When an ordered monolayer of the sulfonic acid C12H26O3S (R-SO3H → RSO3* + H*, R = dodecyl, H* on a surface anion) on bare (1̄11) surface of the monoclinic polymorph of ZrO₂ (coverage 4.51 molecules nm⁻², 2 per surface cell) is calculated with r²SCAN+rVV10 on rev-vdW-DF2 geometries (remark: not checked against measurements), the energy of reaction per attached molecule starting from the unfunctionalised substrate and the gas (negative if downhill) is -3.42 eV. We ran rev-vdW-DF2 on an ordered monolayer of the amine C4H11N (R-NH2 → RNH2*, R = butyl) on bare Ru(0001) (5.29 molecules per nm², 1 per cell) (remark: not checked against measurements) and found that its energy of reaction per attached molecule starting from the unfunctionalised substrate and the gas (negative if downhill) is -1.28 eV, its reaction energy per unit area relative to the uncoated surface and gas-phase molecules (negative = favorable) is -6.8 eV/nm² and its Φ_bare is 5.33 eV. We ran r²SCAN+rVV10 on rev-vdW-DF2 geometries on an ordered monolayer of the phosphonic acid C4H11O3P (R-PO(OH)2 → RPO3* + H2, R = butyl) on Cu(111) (clean surface) (coverage 4.55 molecules nm⁻², 1 per surface cell) (remark: not checked against measurements) and found that its energy of reaction per attached molecule starting from the unfunctionalised substrate and the gas (negative if downhill) is -1.19 eV and its Φ_bare is 4.96 eV. We ran optB88-vdW on rev-vdW-DF2 geometries on an ordered monolayer of the alcohol C18H38O (R-OH → RO* + H*, R = octadecyl, H* on a surface anion) on bare monoclinic HfO2(001) (3.79 molecules per nm², 1 per cell) (remark: not checked against measurements) and found that its energy of reaction per attached molecule starting from the unfunctionalised substrate and the gas (negative if downhill) is -4.22 eV.